Computed values

HSE06 gives RbK2H2F (I4/mmm) a V/N of 22.8 Å^3/atom.
HISS predicts that Ag3Hg2 (C2/m) has a V/N of 19.2 Å^3/atom.